Computed values

* m-zirconia, interstitial C (C_i), in the lowest-lying minimum on its diffusion path: r²SCAN (remark: not checked against measurements) lowest principal value of the elastic dipole (positive if it expands the crystal) (charge -2, Fermi level at the valence band top) 7.3 eV, middle principal value of the elastic dipole (positive if it expands the crystal) (charge -2, Fermi level at the valence band top) 11.8 eV, highest principal value of the elastic dipole (positive if it expands the crystal) (charge -2, Fermi level at the valence band top) 20.1 eV
* w-aluminum nitride, N antisite on the Al site (N_Al), most stable configuration of each charge state: r²SCAN (remark: not checked against measurements) lowest principal value of the elastic dipole (positive if it expands the crystal) (charge 0) -12.5 eV, middle principal value of the elastic dipole (positive if it expands the crystal) (charge 0) -12.3 eV, highest principal value of the elastic dipole (positive if it expands the crystal) (charge 0) 4.5 eV
* zinc-blende gallium arsenide, O at the As position complexed with Cu at the Ga position (O_As–Cu_Ga), most stable configuration of each charge state: r²SCAN lowest principal value of the elastic dipole (positive if it expands the crystal) (charge 0) -15.8 eV, middle principal value of the elastic dipole (positive if it expands the crystal) (charge 0) -9.7 eV, highest principal value of the elastic dipole (positive if it expands the crystal) (charge 0) -1.8 eV
* 3C-silicon carbide, C-site vacancy complexed with a C-site vacancy (V_C–V_C), most stable configuration of each charge state: DD-r2SCAN (remark: not checked against measurements) lowest principal value of the elastic dipole (positive if it expands the crystal) (charge 0) -26.7 eV, middle principal value of the elastic dipole (positive if it expands the crystal) (charge 0) 4.6 eV, highest principal value of the elastic dipole (positive if it expands the crystal) (charge 0) 13.7 eV